Calculated properties

| Compound | Symmetry | System | Theory | Result | measured |
|---|---|---|---|---|---|
| trigonal F2 I1 K3 | #164 | - | r²SCAN | cell volume per atom 25.6 Å^3/atom | - |
| monoclinic Hf1 I1 N1 | #11 | - | r2SCAN+D4 | lowest zone-center optical phonon frequency 31 cm⁻¹; highest zone-centre phonon wavenumber with the longitudinal-optical (LO) correction 775 cm⁻¹ | - |
| orthorhombic Ca2 S4 Sn1 | #62 | - | r2SCAN+rVV10 with independent particles and HSE06's gap, at 589 nm | birefringence at 589 nm (if below the direct band gap) 0.108; n at 589 nm (for ħω < direct Eg) 2.23 | - |
| monoclinic N3 Ta2 | #12 | - | r²SCAN | magnetic moment per atom 0.00 μB/atom | - |
| hexagonal ordered Cs0.5Na0.5AcO2 | #187 | - | r²SCAN | cell volume per atom 20.6 Å^3/atom | - |
| hexagonal Sb1 Tl2 | #189 | - | isotropic Eliashberg theory in r2SCAN | superconducting transition temperature from isotropic Eliashberg theory 2.8 K | - |
| orthorhombic Ag2 Ca1 O5 Sr2 | #71 | - | r2SCAN+rVV10 | cell volume per atom 14.5 Å^3/atom | - |
| orthorhombic Ga1 I1 Te1 | #58 | - | r2SCAN+rVV10 | ρ_calc 5.18 g/cm³; decomposition energy ΔEd (compound minus competing phases) -29 meV atom⁻¹; cohesive energy 2.81 eV per atom | Ga1 I1 Te1 (phase not stated): density = 4.75 g/cm³ |
| monoclinic Cd2 I1 P3 | #15 | - | r²SCAN | ρ_calc 5.08 g/cm³; decomposition energy ΔEd (compound minus competing phases) 4 meV atom⁻¹; cohesive energy 2.59 eV per atom | - |
| tetragonal Ca1 Li2 O4 Si1 | #121 | - | r²SCAN | ρ_calc 2.96 g/cm³; decomposition energy ΔEd (compound minus competing phases) -18 meV atom⁻¹ | - |
| orthorhombic Rb2 Te2 | #55 | - | r2SCAN+rVV10 | E_form -1.03 eV per atom | - |
| Cs3In2Br9 | P63/mmc | - | r2SCAN+rVV10 | magnetic moment per atom 0.00 μB/atom | - |
| tetragonal As5 Cd6 Cs2 | #139 | - | r²SCAN | cell volume per atom 28.9 Å^3/atom | - |
| Sc2HfZrSb2 | P-4m2 | - | r²SCAN | ρ_calc 7.25 g/cm³; cohesive energy 5.00 eV per atom; DOS(EF) 0.864 per eV per atom | - |
| YAu2Si2 | I4/mmm | wavelength: 633, thickness: 10 | PBE, for the best-conducting or the mean polarisation | lowest plasmon energy for the electric field along the most conductive direction or averaged over directions 14.58 eV | - |
| (NO2)H4F5 | I-4 | - | optB86b-vdW | ρ_calc 1.81 g/cm³; decomposition energy ΔEd (compound minus competing phases) 6 meV atom⁻¹ | - |
| ThSc2W2Al18 | Fd-3m | - | r²SCAN | calculated band gap 0.00 eV | - |
| CsVTeO6 | C2 | - | r²SCAN | E_form -1.88 eV per atom | - |
| FeOCl-type ZrNI | - | - | r2SCAN, averaged at 300 K | average hole effective mass 0.45 mₑ | - |
| cubic Ba1 In1 Pd1 | #198 | - | PBE | magnetic moment per atom 0.00 μB/atom | - |
| KAuF6 | R-3 | temperature: 300 | Boltzmann equation in r2SCAN | directionally averaged lattice contribution to the thermal conductivity at room temperature (DFT, r2SCAN) 0.62 W/m-K; smallest principal value of the lattice thermal conductivity tensor at room temperature from the Boltzmann transport equation with r²SCAN 0.60 W/m-K; r2SCAN Boltzmann-transport lattice thermal conductivity anisotropy (highest/lowest direction) at room temperature 1.12; mean relative phonon linewidth at room temperature (BTE, r2SCAN) 7.7 %; fractional contribution of intermode tunnelling to κph at room temperature from the phonon Boltzmann equation in r2SCAN 27 % | - |
| cubic F6 K1 Mg1 Rh1 | #216 | spin polarisation off | rev-vdW-DF2 | calculated Eg^dir 1.56 eV | - |
| monoclinic ordered Hf0.5Zr0.5Se1.5S1.5 | #6 | - | r2SCAN+rVV10 | decomposition energy ΔEd (compound minus competing phases) 12 meV atom⁻¹ | - |
| ScTiIr | Pnma | - | PBE | ρ_calc 8.59 g/cm³; decomposition energy ΔEd (compound minus competing phases) -35 meV atom⁻¹; cohesive energy 6.36 eV per atom; DOS(EF) 1.00 per eV per atom | - |
| cubic Ir1 Li1 | #221 | - | r²SCAN | magnetic moment per atom 0.00 μB/atom | - |
| orthorhombic Au1 Na2 O2 Tl1 | #58 | - | HSE06 | calculated band gap 0.34 eV | - |
| RbAuTe | Cmcm | temperature: 600, doping: 20 | r²SCAN | p-type S²σ along the best axis normalized to the polycrystalline value 2.93 | - |
| Cs2SrCdBr6 | P-3m1 | - | r²SCAN | dominant Raman peak position (shifts > 50 cm⁻¹) 147 cm⁻¹; absolute Raman efficiency of the dominant line at wavenumbers greater than 50 cm⁻¹ 153.9 10⁻⁹ per cm and steradian; total Raman dS/dΩ (non-LO modes with ω > 50 cm⁻¹) 288.8 10⁻⁹ per cm and steradian; area of the dominant Raman line normalised to that of the whole spectrum 53 %; frequency of the highest optical mode at q = 0 neglecting LO–TO splitting 185 cm⁻¹ | - |
| rhombohedral Ge3 Mn1 Se4 | #160 | - | r2SCAN+rVV10 | decomposition energy ΔEd (compound minus competing phases) 64 meV atom⁻¹ | - |
| LaCuOS | P4/nmm | - | r²SCAN | high-frequency dielectric constant 6.67; lowest optical phonon frequency 63 cm⁻¹; highest zone-centre phonon wavenumber with the longitudinal-optical (LO) correction 561 cm⁻¹ | - |
| BaSrAu2Sb2 | P-6m2 | - | r2SCAN+rVV10 | cell volume per atom 29.3 Å^3/atom | - |
| rhombohedral Al2 C2 N1 Ti5 | #166 | - | r²SCAN | E_form -1.04 eV per atom | - |